When wurtzite AlN with Mg on 8.33% of the cation sites and Hf on 8.33% of the cation sites (stress-free, one quasi-random Al40Mg4Hf4N48 cell, lowest unconstrained path found for polarization reversal in 48 formula units) is calculated with r2SCAN+rVV10 (remark: not checked against measurements), the energy barrier for polarization reversal is 83.2 meV per formula unit.
When an O interstitial (O_i) in wurtzite zinc monoxide (ground-state structure at each charge state q) is calculated with r2SCAN meta-GGA (remark: not checked against measurements), the V_rel (q = 0) is 10.8 Å3, the dE_f/dε for biaxial strain in the (001) plane, tension positive, q = 0 is -120 meV/%, the rate of change of the formation energy with uniaxial-stress tensile strain along [100], q = 0, lowest value over orientations is -42 meV/% and the strain sensitivity of the defect formation energy under [100] uniaxial tensile stress, signed maximum over orientations (q = 0) is -10 meV/%.